First-principles data

Formula & Space group & Case & Theory & Result \\
\hline
orthorhombic MoRh2Ir & Ama2 & Mössbauer hyperfine parameters of 193Ir & r²SCAN & quadrupole splitting (Ir) -0.86 mm/s; field gradient Vzz (Ir) -5.49 ×10²¹ V/m²; field gradient's asymmetry (Ir) 0.31 \\
rhombohedral Pd3PtAl3Ge & R3 & - & r²SCAN & field gradient Vzz (Pt) 1.76 ×10²¹ V/m²; field gradient's asymmetry (Pt) 0.00 \\